Relaxed structures from a DFT study of the reaction O-H* + Si2Cl6 → O-Si(SiCl3)Cl2* + HCl (first ligand exchange; SiCl3 = trichlorosilyl) on hydroxylated bixbyite Y2O3(111), with 3.1 bridging OH per nm²

They can include metastable forms and reference structures, such as a clean host or a free molecule. Learned potentials proposed many of the starting structures, and made any amorphous part.

A slab (Cl6H12O78Si2Y48), relaxed in r2SCAN+rVV10 with the first 49 atoms held:
146
Lattice="14.9658 0 0 -7.4829 12.9608 0 0 0 27.5" pbc="T T F"
H -1.825 3.313 6.002
H 5.525 9.718 6.001
H -3.696 12.884 6
H 0.259 6.599 6.153
H -1.896 9.438 6.152
H 1.63 9.884 6.155
O -1.912 3.443 6.949
O 5.454 9.577 6.948
O -3.539 12.894 6.947
O 0.044 6.606 7.089
O -1.782 9.615 7.089
O 1.737 9.692 7.09
O 3.625 6.319 7.573
O -3.821 6.657 7.573
O 0.195 12.936 7.573
O 10.947 0.073 7.771
O 9.253 3.141 7.771
O 2.074 3.438 7.77
O 5.58 3.372 7.772
O 7.615 6.438 7.772
O 9.425 9.44 7.77
Y -1.958 5.545 8.085
Y 3.656 8.487 8.086
Y -1.699 11.879 8.085
Y 3.739 2.058 8.239
Y 7.326 2.067 8.162
Y 11.31 2.204 8.24
Y 9.509 5.306 8.162
Y 5.612 5.577 8.162
Y 7.398 8.688 8.24
Y 1.765 5.472 8.426
Y -0.001 8.637 8.361
Y -3.624 8.691 8.426
Y 1.857 11.748 8.427
Y 0.221 2.395 8.503
Y -5.519 11.567 8.505
Y 5.295 11.95 8.504
O 1.839 0.818 8.775
O 13.335 1.179 8.775
O 7.274 10.954 8.776
O 5.481 0.798 9.087
O 11.531 4.343 9.086
O -0.263 4.528 9.118
O 5.435 7.81 9.087
O 3.69 10.464 9.118
O -3.429 10.92 9.118
O -1.657 7.545 9.301
O 1.773 7.75 9.302
O -0.12 10.617 9.302
O 7.589 2.296 10.312
O 5.695 5.24 10.302
O 9.173 5.39 10.301
O 11.027 1.93 10.483
O 3.64 2.436 10.481
O 7.773 8.582 10.474
O 2.042 5.153 10.639
O -4.038 8.608 10.636
O 0.224 2.139 10.736
O -5.737 11.685 10.734
O 5.501 12.082 10.739
O 1.994 12.155 10.651
Y 2.097 0.942 11.133
Y 13.087 1.332 11.116
Y 7.251 10.662 11.114
Y 5.618 1.335 11.194
Y 10.995 4.202 11.182
Y 5.827 7.42 11.19
Y 0.027 4.316 11.317
Y 7.474 4.319 11.333
Y -3.741 10.788 11.321
Y 3.732 10.791 11.32
Y 9.147 1.214 11.513
Y 3.967 4.437 11.485
Y 1.871 7.292 11.541
Y 9.339 7.299 11.473
Y -2.102 7.681 11.533
Y 0.224 10.932 11.537
O -0.229 6.463 11.923
O 1.969 9.519 11.907
O -1.749 9.899 11.905
O 4.026 0.018 12.009
O 12.945 3.466 11.982
O 5.478 9.458 12.001
O 7.22 0.072 12.214
O 11.304 6.202 12.159
O 3.932 6.695 12.18
O 5.791 3.232 12.376
O 9.265 3.402 12.392
O 7.384 6.323 12.377
O 7.608 10.987 13.334
O 13.114 0.904 13.411
O 1.611 1.112 13.379
O -4.041 10.638 13.514
O 3.748 11.145 13.53
O 0.276 4.089 13.559
O 3.424 4.264 13.576
O 9.465 7.835 13.567
O 9.612 0.91 13.656
O 1.612 7.468 13.842
O 0.187 10.645 13.838
O -1.833 7.796 13.861
Y -1.665 3.169 14.143
Y -0.218 6.235 14.164
Y 2.158 9.642 14.155
Y 5.629 9.825 14.222
Y -1.985 10.004 14.151
Y -3.871 12.892 14.228
Y 7.472 12.929 14.333
Y 3.642 6.427 14.436
Y -3.765 6.593 14.4
Y 0.075 12.881 14.435
Y 9.255 3.075 14.516
Y 5.437 3.341 14.523
Y 7.63 6.576 14.531
Y 11.321 0.028 14.644
Y 9.18 9.731 14.57
Y 1.992 3.086 14.65
O -2.155 5.156 14.702
O 7.33 2.196 14.898
O 9.369 5.25 14.924
O 5.703 5.505 14.892
O 3.994 8.565 14.852
O -1.937 12.14 14.865
O 3.846 1.955 15.044
O 7.284 8.663 15.071
O 11.349 2.382 15.336
O 5.719 11.801 15.491
O -5.645 11.951 15.487
O 1.978 5.251 15.646
O -0.202 1.976 15.658
O -3.905 8.716 15.673
O 1.989 11.895 15.674
H 11.433 2.803 16.205
H 5.945 11.793 16.431
H -5.748 12.173 16.423
H 1.736 5.283 16.577
H -3.77 8.737 16.624
H 1.942 11.785 16.628
Si -0.187 2.178 17.267
Cl -0.575 4.371 17.347
Cl 1.824 2.469 17.828
Cl -7.407 12.864 17.838
Cl 11.652 0.223 17.97
Cl 11.411 3.381 18.508
Si 12.817 1.858 18.571
Cl 13.296 1.592 20.531

A slab (Cl6H12O78Si2Y48), relaxed in r2SCAN+rVV10 with the first 49 atoms held:
146
Lattice="14.9658 0 0 -7.4829 12.9608 0 0 0 27.5" pbc="T T F"
H -1.825 3.313 6.002
H 5.525 9.718 6.001
H -3.696 12.884 6
H 0.259 6.599 6.153
H -1.896 9.438 6.152
H 1.63 9.884 6.155
O -1.912 3.443 6.949
O 5.454 9.578 6.948
O -3.539 12.894 6.947
O 0.044 6.606 7.089
O -1.782 9.615 7.089
O 1.737 9.692 7.09
O 3.625 6.319 7.573
O -3.821 6.657 7.573
O 0.195 12.936 7.573
O 10.947 0.073 7.771
O 9.253 3.142 7.771
O 2.074 3.438 7.77
O 5.58 3.372 7.772
O 7.615 6.438 7.772
O 9.425 9.44 7.77
Y -1.958 5.546 8.085
Y 3.656 8.487 8.086
Y -1.699 11.879 8.085
Y 3.739 2.058 8.239
Y 7.326 2.067 8.162
Y 11.31 2.204 8.24
Y 9.509 5.306 8.162
Y 5.612 5.577 8.162
Y 7.398 8.688 8.24
Y 1.765 5.472 8.426
Y -0.001 8.637 8.362
Y -3.624 8.691 8.426
Y 1.857 11.748 8.427
Y 0.221 2.395 8.503
Y -5.519 11.567 8.505
Y 5.295 11.95 8.504
O 1.839 0.818 8.775
O 13.334 1.179 8.775
O 7.274 10.954 8.776
O 5.481 0.798 9.087
O 11.531 4.343 9.086
O -0.264 4.528 9.118
O 5.435 7.81 9.087
O 3.69 10.464 9.118
O -3.429 10.92 9.118
O -1.657 7.545 9.301
O 1.773 7.75 9.302
O -0.12 10.617 9.302
O 7.571 2.313 10.308
O 5.702 5.241 10.308
O 9.171 5.393 10.307
O 11.026 1.927 10.477
O 3.64 2.443 10.477
O 7.779 8.581 10.476
O 2.043 5.157 10.644
O -4.039 8.607 10.643
O 1.992 12.149 10.643
O 0.229 2.148 10.734
O -5.735 11.684 10.735
O 5.505 12.081 10.733
Y 2.101 0.945 11.112
Y 13.094 1.342 11.111
Y 7.253 10.664 11.11
Y 5.616 1.341 11.189
Y 10.992 4.189 11.188
Y 5.836 7.42 11.188
Y 0.004 4.322 11.327
Y -3.74 10.789 11.327
Y 3.734 10.801 11.324
Y 7.482 4.316 11.36
Y 9.131 1.216 11.486
Y 3.971 4.44 11.484
Y 1.874 7.293 11.537
Y 9.343 7.294 11.483
Y -2.107 7.685 11.537
Y 0.227 10.936 11.534
O -0.226 6.489 11.914
O 1.975 9.518 11.912
O -1.749 9.906 11.909
O 4.025 0.021 12.01
O 12.931 3.47 12.008
O 5.491 9.46 12.004
O 7.188 0.063 12.186
O 11.313 6.188 12.186
O 3.941 6.7 12.187
O 5.784 3.228 12.393
O 9.273 3.391 12.392
O 7.385 6.33 12.392
O 13.184 0.864 13.35
O 7.621 10.982 13.348
O 1.643 1.106 13.351
O 0.272 4.127 13.537
O -4.039 10.654 13.54
O 3.774 11.132 13.533
O 9.537 0.828 13.585
O 3.434 4.282 13.582
O 9.471 7.838 13.577
O 0.202 10.653 13.845
O 1.638 7.464 13.862
O -1.851 7.806 13.855
Y -1.96 10.015 14.149
Y -1.76 3.153 14.213
Y -0.214 6.249 14.154
Y 2.176 9.658 14.15
Y 5.632 9.859 14.207
Y -3.867 12.902 14.216
Y -7.482 12.958 14.287
Y 3.653 6.421 14.419
Y -3.752 6.577 14.424
Y 0.09 12.911 14.419
Y 9.356 3.051 14.544
Y 5.45 3.327 14.544
Y 7.639 6.573 14.543
Y 11.318 0.144 14.576
Y 1.952 3.084 14.576
Y 9.177 9.72 14.574
O 7.35 2.193 14.924
O -2.076 5.189 14.872
O 9.385 5.262 14.923
O 5.706 5.495 14.925
O 4.027 8.564 14.859
O -1.944 12.156 14.877
O 3.811 1.966 15.097
O 11.355 2.311 15.099
O 7.28 8.673 15.095
O -0.049 2.03 15.564
O 5.746 11.899 15.563
O -5.698 11.981 15.563
O 1.905 5.202 15.709
O -3.97 8.674 15.72
O 2.023 11.983 15.702
H -0.283 2.039 16.495
H 5.858 11.691 16.495
H -5.573 12.175 16.495
H 1.954 11.825 16.647
H 1.806 5.35 16.653
H -3.809 8.702 16.667
Cl -1.066 10.22 17.208
Cl -1.116 6.881 17.285
Cl 2.669 8.593 17.457
Si -0.751 8.567 18.378
Si 1.459 8.605 19.096
Cl -2.034 8.618 19.954
Cl 1.833 6.968 20.244
Cl 1.77 10.303 20.175

A slab (Cl5H11O78Si2Y48), relaxed in r2SCAN+rVV10 with the first 49 atoms held:
144
Lattice="14.9658 0 0 -7.4829 12.9608 0 0 0 27.5" pbc="T T F"
H -1.825 3.313 6.002
H 5.525 9.718 6.001
H -3.696 12.884 6
H 0.259 6.599 6.153
H -1.896 9.438 6.152
H 1.63 9.884 6.155
O -1.912 3.443 6.949
O 5.454 9.577 6.948
O -3.539 12.894 6.947
O 0.044 6.606 7.089
O -1.782 9.615 7.089
O 1.737 9.692 7.09
O 3.625 6.319 7.573
O -3.821 6.657 7.573
O 0.195 12.936 7.573
O 10.947 0.073 7.771
O 9.253 3.141 7.771
O 2.074 3.438 7.77
O 5.58 3.372 7.772
O 7.615 6.438 7.772
O 9.425 9.44 7.77
Y -1.958 5.545 8.085
Y 3.656 8.487 8.086
Y -1.699 11.879 8.085
Y 3.739 2.058 8.239
Y 7.326 2.067 8.162
Y 11.31 2.204 8.24
Y 9.509 5.306 8.162
Y 5.612 5.577 8.162
Y 7.398 8.688 8.24
Y 1.765 5.472 8.426
Y -0.001 8.637 8.361
Y -3.624 8.691 8.426
Y 1.857 11.748 8.427
Y 0.221 2.395 8.503
Y -5.519 11.567 8.505
Y 5.295 11.95 8.504
O 1.839 0.818 8.775
O 13.335 1.179 8.775
O 7.274 10.954 8.776
O 5.481 0.798 9.087
O 11.531 4.343 9.086
O -0.263 4.528 9.118
O 5.435 7.81 9.087
O 3.69 10.464 9.118
O -3.429 10.92 9.118
O -1.657 7.545 9.301
O 1.773 7.75 9.302
O -0.12 10.617 9.302
O 7.571 2.322 10.307
O 5.709 5.247 10.313
O 9.175 5.41 10.315
O 11.025 1.919 10.473
O 3.64 2.45 10.476
O 7.788 8.579 10.486
O 2.041 5.16 10.647
O 1.993 12.146 10.641
O 0.228 2.15 10.733
O -4.042 8.6 10.651
O -5.736 11.685 10.731
O 5.505 12.078 10.731
Y 2.101 0.95 11.111
Y 13.096 1.338 11.107
Y 7.253 10.665 11.106
Y 5.616 1.349 11.189
Y 10.987 4.169 11.179
Y 5.843 7.422 11.191
Y 0.002 4.327 11.327
Y -3.736 10.798 11.316
Y 3.733 10.795 11.326
Y 7.486 4.322 11.367
Y 9.125 1.208 11.485
Y 3.972 4.447 11.49
Y 1.873 7.296 11.543
Y 9.349 7.298 11.519
Y -2.11 7.682 11.541
Y 0.229 10.934 11.531
O -0.235 6.492 11.929
O 1.975 9.52 11.914
O -1.749 9.895 11.899
O 4.025 0.03 12.002
O 12.929 3.461 12.004
O 5.496 9.46 12.009
O 7.185 0.063 12.178
O 11.312 6.159 12.182
O 3.947 6.706 12.188
O 5.787 3.237 12.395
O 9.272 3.378 12.388
O 7.404 6.347 12.411
O 13.186 0.851 13.346
O 1.639 1.11 13.348
O 7.632 10.981 13.344
O 0.279 4.123 13.528
O -4.058 10.67 13.503
O 3.774 11.124 13.532
O 9.533 0.814 13.583
O 3.438 4.291 13.59
O 9.543 7.834 13.663
O 1.642 7.463 13.847
O 0.191 10.653 13.828
O -1.907 7.791 13.881
Y -1.968 10.027 14.132
Y -1.747 3.125 14.206
Y -0.205 6.242 14.174
Y 2.166 9.663 14.168
Y 5.619 9.849 14.217
Y -3.87 12.909 14.212
Y 0.002 0 14.293
Y 3.649 6.434 14.426
Y 11.234 6.458 14.382
Y 0.08 12.894 14.419
Y 9.349 3.019 14.539
Y 5.452 3.331 14.548
Y 9.164 9.775 14.547
Y 11.316 0.129 14.577
Y 1.953 3.088 14.577
Y 7.645 6.57 14.565
O 7.34 2.176 14.922
O -2.048 5.154 14.857
O 9.377 5.223 14.897
O 5.713 5.502 14.929
O 4.01 8.571 14.876
O -1.954 12.151 14.851
O 3.812 1.972 15.09
O 11.357 2.297 15.085
O 7.296 8.681 15.085
O -0.044 2.025 15.562
O 5.749 11.891 15.559
O -5.702 11.988 15.555
O 1.862 5.225 15.69
O 2.021 11.945 15.684
O -3.76 9.168 15.837
H -0.271 2.041 16.495
H 5.856 11.685 16.492
H -5.551 12.107 16.497
H 1.762 5.372 16.635
H 1.922 11.782 16.626
Cl 0.1 8.415 16.697
Si -3.459 8.797 17.335
Cl -3.71 6.761 17.619
Si -1.267 9.232 18.055
Cl -0.85 11.226 18.13
Cl -4.669 9.775 18.685
Cl -0.877 8.387 19.864

A slab (Cl5H11O78Si2Y48), relaxed in r2SCAN+rVV10 with the first 49 atoms held:
144
Lattice="14.9658 0 0 -7.4829 12.9608 0 0 0 27.5" pbc="T T F"
H -1.825 3.313 6.002
H 5.525 9.718 6.001
H -3.696 12.884 6
H 0.259 6.599 6.153
H -1.896 9.438 6.152
H 1.63 9.884 6.155
O -1.912 3.443 6.949
O 5.454 9.577 6.948
O -3.539 12.894 6.947
O 0.044 6.606 7.089
O -1.782 9.615 7.089
O 1.737 9.692 7.09
O 3.625 6.319 7.573
O -3.821 6.657 7.573
O 0.195 12.936 7.573
O 10.947 0.073 7.771
O 9.253 3.141 7.771
O 2.074 3.438 7.77
O 5.58 3.372 7.772
O 7.615 6.438 7.772
O 9.425 9.44 7.77
Y -1.958 5.545 8.085
Y 3.656 8.487 8.086
Y -1.699 11.879 8.085
Y 3.739 2.058 8.239
Y 7.326 2.067 8.162
Y 11.31 2.204 8.24
Y 9.509 5.306 8.162
Y 5.612 5.577 8.162
Y 7.398 8.688 8.24
Y 1.765 5.472 8.426
Y -0.001 8.637 8.361
Y -3.624 8.691 8.426
Y 1.857 11.748 8.427
Y 0.221 2.395 8.503
Y -5.519 11.567 8.505
Y 5.295 11.95 8.504
O 1.839 0.818 8.775
O 13.335 1.179 8.775
O 7.274 10.954 8.776
O 5.481 0.798 9.087
O 11.531 4.343 9.086
O -0.263 4.528 9.118
O 5.435 7.81 9.087
O 3.69 10.464 9.118
O -3.429 10.92 9.118
O -1.657 7.545 9.301
O 1.773 7.75 9.302
O -0.12 10.617 9.302
O 7.569 2.318 10.307
O 5.699 5.243 10.31
O 9.17 5.399 10.309
O 11.026 1.926 10.474
O 3.639 2.443 10.479
O 7.78 8.579 10.478
O 2.04 5.159 10.646
O -4.041 8.605 10.648
O 1.997 12.153 10.639
O 0.229 2.15 10.733
O -5.734 11.68 10.736
O 5.508 12.081 10.732
Y 2.101 0.945 11.112
Y 13.094 1.342 11.109
Y 7.251 10.662 11.106
Y 5.615 1.341 11.19
Y 10.989 4.18 11.183
Y 5.833 7.42 11.19
Y 0.002 4.324 11.327
Y -3.74 10.788 11.332
Y 3.737 10.8 11.323
Y 7.479 4.318 11.362
Y 9.129 1.218 11.485
Y 3.968 4.442 11.49
Y 1.87 7.296 11.541
Y 9.339 7.295 11.493
Y -2.109 7.687 11.54
Y 0.238 10.943 11.523
O -0.235 6.491 11.924
O 1.981 9.52 11.907
O -1.736 9.906 11.896
O 4.023 0.015 12.01
O 12.929 3.467 12.005
O 5.491 9.46 12.005
O 7.192 0.067 12.179
O 11.309 6.178 12.181
O 3.938 6.703 12.191
O 5.782 3.23 12.394
O 9.272 3.388 12.39
O 7.387 6.334 12.396
O 13.182 0.86 13.344
O 1.64 1.11 13.344
O 7.627 10.973 13.342
O 0.272 4.126 13.532
O 3.777 11.132 13.529
O 9.541 0.829 13.582
O 3.431 4.286 13.589
O 9.486 7.837 13.603
O -4.028 10.635 13.555
O 0.217 10.668 13.827
O 1.63 7.471 13.856
O -1.885 7.81 13.872
Y -1.909 10.038 14.129
Y -1.756 3.144 14.21
Y -0.216 6.244 14.163
Y 2.182 9.663 14.153
Y 5.618 9.853 14.214
Y -3.867 12.899 14.222
Y -7.482 12.959 14.282
Y 3.643 6.429 14.428
Y -3.754 6.522 14.39
Y 0.094 12.918 14.419
Y 9.356 3.043 14.542
Y 5.446 3.327 14.547
Y 7.632 6.567 14.549
Y 11.321 0.141 14.576
Y 1.948 3.082 14.576
Y 9.144 9.741 14.556
O -2.073 5.181 14.85
O -1.936 12.167 14.844
O 7.349 2.194 14.92
O 9.38 5.25 14.909
O 5.701 5.497 14.924
O 4.011 8.569 14.87
O 3.808 1.966 15.096
O 11.357 2.308 15.093
O 7.273 8.669 15.083
O -5.706 11.982 15.532
O -0.048 2.024 15.558
O 5.752 11.894 15.557
O 1.864 5.219 15.694
O 2.027 11.967 15.691
O -3.974 8.703 15.837
H -0.274 2.03 16.492
H 5.874 11.694 16.489
H -5.59 12.153 16.471
H 1.774 5.353 16.641
H 1.952 11.827 16.639
Cl -1.251 9.258 17.06
Si -3.27 8.687 17.246
Cl -3.251 6.819 18.091
Cl -3.677 12.114 18.275
Cl 8.687 10.059 18.389
Si -4.254 10.202 18.72
Cl -3.872 9.839 20.685

A slab (Cl5H11O78Si2Y48), relaxed in r2SCAN+rVV10 with the first 49 atoms held:
144
Lattice="14.9658 0 0 -7.4829 12.9608 0 0 0 27.5" pbc="T T F"
H -1.825 3.313 6.002
H 5.525 9.718 6.001
H -3.696 12.884 6
H 0.259 6.599 6.153
H -1.896 9.438 6.152
H 1.63 9.884 6.155
O -1.912 3.443 6.949
O 5.454 9.577 6.948
O -3.539 12.894 6.947
O 0.044 6.606 7.089
O -1.782 9.615 7.089
O 1.737 9.692 7.09
O 3.625 6.319 7.573
O -3.821 6.657 7.573
O 0.195 12.936 7.573
O 10.947 0.073 7.771
O 9.253 3.141 7.771
O 2.074 3.438 7.77
O 5.58 3.372 7.772
O 7.615 6.438 7.772
O 9.425 9.44 7.77
Y -1.958 5.545 8.085
Y 3.656 8.487 8.086
Y -1.699 11.879 8.085
Y 3.739 2.058 8.239
Y 7.326 2.067 8.162
Y 11.31 2.204 8.24
Y 9.509 5.306 8.162
Y 5.612 5.577 8.162
Y 7.398 8.688 8.24
Y 1.765 5.472 8.426
Y -0.001 8.637 8.361
Y -3.624 8.691 8.426
Y 1.857 11.748 8.427
Y 0.221 2.395 8.503
Y -5.519 11.567 8.505
Y 5.295 11.95 8.504
O 1.839 0.818 8.775
O 13.335 1.179 8.775
O 7.274 10.954 8.776
O 5.481 0.798 9.087
O 11.531 4.343 9.086
O -0.263 4.528 9.118
O 5.435 7.81 9.087
O 3.69 10.464 9.118
O -3.429 10.92 9.118
O -1.657 7.545 9.301
O 1.773 7.75 9.302
O -0.12 10.617 9.302
O 7.569 2.316 10.304
O 5.698 5.241 10.306
O 9.167 5.39 10.302
O 11.033 1.927 10.47
O 3.638 2.437 10.478
O 7.774 8.582 10.472
O 2.032 5.158 10.649
O -4.042 8.613 10.644
O 2.005 12.15 10.636
O 0.23 2.154 10.737
O -5.735 11.677 10.739
O 5.508 12.08 10.733
Y 2.099 0.944 11.114
Y 13.099 1.342 11.111
Y 7.251 10.661 11.108
Y 5.617 1.333 11.191
Y 10.993 4.184 11.181
Y 5.825 7.417 11.19
Y -0.001 4.329 11.336
Y -3.746 10.786 11.337
Y 3.741 10.798 11.324
Y 7.477 4.313 11.36
Y 9.137 1.221 11.472
Y 3.967 4.438 11.481
Y 1.866 7.288 11.547
Y 9.33 7.294 11.466
Y -2.116 7.698 11.537
Y 0.252 10.946 11.516
O -0.253 6.502 11.931
O 1.985 9.51 11.91
O -1.729 9.918 11.889
O 4.017 0.006 12.009
O 12.932 3.465 12.007
O 5.492 9.46 12.007
O 7.209 0.068 12.164
O 11.307 6.19 12.158
O 3.933 6.7 12.186
O 5.784 3.221 12.388
O 9.277 3.391 12.381
O 7.38 6.33 12.384
O 13.194 0.859 13.35
O 1.639 1.096 13.351
O 7.63 10.97 13.351
O 3.773 11.128 13.534
O 9.562 0.84 13.565
O 0.27 4.148 13.556
O 3.436 4.271 13.569
O 9.46 7.843 13.559
O -4.013 10.612 13.59
O 0.242 10.677 13.83
O 1.621 7.453 13.873
O -1.91 7.847 13.908
Y -1.876 10.078 14.112
Y -1.752 3.144 14.211
Y -0.257 6.269 14.173
Y 2.189 9.643 14.151
Y 5.614 9.851 14.214
Y -3.873 12.899 14.22
Y -7.479 12.954 14.299
Y 3.649 6.409 14.436
Y 11.17 6.525 14.373
Y 0.121 12.941 14.406
Y 9.367 3.045 14.534
Y 5.448 3.318 14.541
Y 7.62 6.562 14.539
Y 11.327 0.144 14.578
Y 1.959 3.087 14.583
Y 9.13 9.713 14.556
O -2.114 5.184 14.813
O -1.912 12.222 14.777
O 7.364 2.203 14.91
O 9.365 5.246 14.893
O 5.704 5.486 14.913
O 4.014 8.557 14.865
O 3.809 1.959 15.091
O 11.365 2.308 15.107
O 7.26 8.66 15.079
O -0.045 2.025 15.565
O 5.749 11.891 15.562
O -5.698 11.952 15.569
O 2.031 5.151 15.743
O 2.029 12.017 15.704
O -4.223 8.386 15.949
H -0.269 2.042 16.499
H 5.852 11.684 16.495
H -5.585 12.117 16.51
H 1.893 5.297 16.682
H 1.953 11.88 16.652
Cl -2.116 10.165 17.192
Cl -0.359 6.875 17.276
Si -3.523 8.624 17.338
Cl 11.881 5.05 17.993
Si -2.224 6.874 18.205
Cl -4.837 9.205 18.805
Cl -1.83 7.212 20.178

A slab (Cl5H11O78Si2Y48), relaxed in r2SCAN+rVV10 with the first 49 atoms held:
144
Lattice="14.9658 0 0 -7.4829 12.9608 0 0 0 27.5" pbc="T T F"
H -1.825 3.313 6.002
H 5.525 9.718 6.001
H -3.696 12.884 6
H 0.259 6.599 6.153
H -1.896 9.438 6.152
H 1.63 9.884 6.155
O -1.912 3.443 6.949
O 5.454 9.578 6.948
O -3.539 12.894 6.947
O 0.044 6.606 7.089
O -1.782 9.615 7.089
O 1.737 9.692 7.09
O 3.625 6.319 7.573
O -3.821 6.657 7.573
O 0.195 12.936 7.573
O 10.947 0.073 7.771
O 9.253 3.142 7.771
O 2.074 3.438 7.77
O 5.58 3.372 7.772
O 7.615 6.438 7.772
O 9.425 9.44 7.77
Y -1.958 5.546 8.085
Y 3.656 8.487 8.086
Y -1.699 11.879 8.085
Y 3.739 2.058 8.239
Y 7.326 2.067 8.162
Y 11.31 2.204 8.24
Y 9.509 5.306 8.162
Y 5.612 5.577 8.162
Y 7.398 8.688 8.24
Y 1.765 5.472 8.426
Y -0.001 8.637 8.362
Y -3.624 8.691 8.426
Y 1.857 11.748 8.427
Y 0.221 2.395 8.503
Y -5.519 11.567 8.505
Y 5.295 11.95 8.504
O 1.839 0.818 8.775
O 13.334 1.179 8.775
O 7.274 10.954 8.776
O 5.481 0.798 9.087
O 11.531 4.343 9.086
O -0.264 4.528 9.118
O 5.435 7.81 9.087
O 3.69 10.464 9.118
O -3.429 10.92 9.118
O -1.657 7.545 9.301
O 1.773 7.75 9.302
O -0.12 10.617 9.302
O 7.59 2.299 10.318
O 5.714 5.248 10.3
O 9.171 5.383 10.312
O 11.022 1.928 10.48
O 3.636 2.442 10.46
O 7.783 8.568 10.471
O 2.032 5.165 10.632
O -4.042 8.6 10.643
O 0.223 2.143 10.735
O -5.739 11.682 10.734
O 5.516 12.081 10.738
O 2.002 12.154 10.655
Y 2.114 0.948 11.093
Y 13.076 1.338 11.107
Y 7.253 10.643 11.094
Y 5.631 1.335 11.197
Y 10.978 4.187 11.19
Y 5.838 7.409 11.188
Y 0.022 4.327 11.305
Y -3.744 10.784 11.326
Y 3.74 10.801 11.33
Y 7.483 4.302 11.375
Y 9.139 1.211 11.529
Y 3.966 4.446 11.455
Y 1.874 7.307 11.539
Y 9.343 7.286 11.492
Y -2.109 7.679 11.536
Y 0.228 10.938 11.55
O -0.226 6.48 11.919
O 1.989 9.529 11.918
O -1.757 9.896 11.906
O 4.03 0.016 12.004
O 12.94 3.479 11.986
O 5.494 9.448 12.006
O 7.217 0.064 12.218
O 11.313 6.182 12.188
O 3.933 6.7 12.173
O 5.73 3.256 12.326
O 9.285 3.376 12.429
O 7.393 6.323 12.393
O 1.639 1.125 13.313
O 7.617 10.951 13.323
O 13.125 0.903 13.384
O 0.273 4.103 13.538
O -4.05 10.65 13.535
O 3.844 11.152 13.546
O 3.394 4.284 13.553
O 9.484 7.823 13.592
O 9.607 0.846 13.653
O 0.176 10.642 13.83
O 1.626 7.459 13.863
O -1.845 7.791 13.865
Y -1.665 3.175 14.132
Y -1.967 10.009 14.147
Y 7.488 12.94 14.142
Y -0.213 6.252 14.153
Y 2.186 9.653 14.181
Y 5.647 9.823 14.213
Y -3.86 12.896 14.215
Y 3.64 6.427 14.415
Y -3.754 6.557 14.426
Y 5.391 3.354 14.481
Y 7.637 6.555 14.548
Y 0.084 12.898 14.487
O 7.231 2.217 14.613
Y 9.228 3.005 14.613
Y 1.97 3.076 14.589
Y 9.188 9.71 14.597
Y 11.227 0.013 14.715
O -2.08 5.159 14.835
O 4.032 8.548 14.827
O 9.374 5.218 14.936
O 5.689 5.509 14.888
O -1.944 12.142 14.876
O 3.8 1.962 15.06
O 7.292 8.653 15.073
O 11.489 2.344 15.284
O -5.733 12.027 15.498
O -0.072 1.954 15.602
O 2.133 11.527 15.607
O 1.877 5.192 15.695
O -3.926 8.693 15.709
O 5.881 11.92 15.661
H 11.423 2.545 16.227
H -5.633 12.184 16.443
H 1.981 11.717 16.537
H 1.798 5.295 16.648
H -3.774 8.713 16.657
Cl 9.13 1.251 16.839
Si -0.278 1.52 17.139
Si 6.207 12.324 17.186
Cl 1.564 1.54 18.071
Cl -1.465 2.888 18.112
Cl 7.402 10.947 18.132
Cl 4.439 12.448 18.218
